Simulation summary

With MACE-MPA-0+D3(BJ) (machine-learned potential), we obtain for AlO<sub>3</sub>Si in P-31m, No. 162 an atomic volume of 11 Å³ per atom.
Calculations on NbP<sub>2</sub> in C2/m, No. 12 with PET-OMAD-S (machine-learned potential) yield a B<sub>0</sub> of 146 GPa.
With r²SCAN, we obtain for O<sub>2</sub>W in Fm-3m, No. 225 (biaxially strained by -1% in the (001) plane) a DOS within ~0.2 eV of E<sub>F</sub> of 1.419 states/eV per atom, an average band velocity magnitude at E<sub>F</sub> of 1.854 10⁵ m/s, a directionally averaged bare plasma frequency of 4.025 eV, a Drude plasma frequency for light polarized in the basal plane of 3.937 eV, a c-axis Drude plasma frequency of 4.196 eV and an orientation-averaged ρλ product of 6.701 10⁻¹⁶ Ω m².
Calculations on C<sub>2</sub>GePb<sub>3</sub> in Cm, No. 8 with rev-vdW-DF2 yield a calculated energy band gap of 0.0 eV.
Calculations on Au<sub>2</sub>CdI<sub>4</sub> in I-42m, No. 121 with HSE06 yield a calculated energy band gap of 1.9 eV.
With GGA-PBEsol, we obtain for BaNi<sub>4</sub>Sr in Immm, No. 71 a ΔE<sub>f</sub> of 0.1 eV atom⁻¹.
With PET-MAD-S 1.6 (machine-learned potential), we obtain for Nb<sub>5</sub>Ta in C2/m, No. 12 a lowest optical-branch frequency at the BZ center (negative for an imaginary mode) of 95.89 1/cm.
With HSE06, we obtain for In3Al4P4Sb3 in R3m a ΔE<sub>f</sub> of -0.3 eV atom⁻¹.
Calculations on CaMo<sub>2</sub>O<sub>5</sub> in P2<sub>1</sub>/m, No. 11 (biaxially strained by -1.5% in the (100) plane) with PET-MAD-S 1.6 (machine-learned potential) yield a lowest optical-branch frequency at the BZ center (negative for an imaginary mode) of 87.77 1/cm.
Calculations on NbSnPt2Se8 in P2/m with r²SCAN+rVV10 yield a calculated energy band gap of 0.0 eV.
Calculations on L12 Co<sub>3</sub>Ti in Pm-3m, No. 221 (biaxially strained by +0.75% in the (001) plane) with WC yield a DOS within ~0.2 eV of E<sub>F</sub> of 1.120 states/eV per atom, an average band velocity magnitude at E<sub>F</sub> of 2.395 10⁵ m/s, a spin polarization P close to the Fermi level of -78.04 % and a largest on-site spin moment of 1.169 μB.
With DD-RSH-CAM, we obtain for cubic TeZn (sheared by +1.5% between the [001] and [110] axes) a calculated direct gap E<sub>g</sub>,dir of 2.360 eV. Experimentally, unstrained TeZn (cubic, F-43m) has a band gap of 2.28 eV (300 K, direct).